DFT results

At the PBEsol on rescaled r2SCAN geometries level, cleavage through a sheet of Fe on Ru sites in the (0001) plane of Ru (P63/mmc) (3.95 Fe per nm² or 1 per 4 primitive cells of the plane, neutral cell, cut between atomic planes 2.13 Å apart) (remark: not checked against measurements; may be of another magnetic state) shows a Griffith work of fracture after relaxation (both fracture surfaces together) of 6.00 J/m^2.